DFT results

compound, symmetry, functional, intrinsic resistivity at 300 K [uOhm cm], observed
ZrSi, I41/amd, DFT (r2SCAN), 17, ZrSi (phase not stated): resistivity = 49.4 μΩ cm (293 K)
rhombohedral lithium zirconium nitride (Li2Zr3N4), R-3m, DFT (r2SCAN), 88, -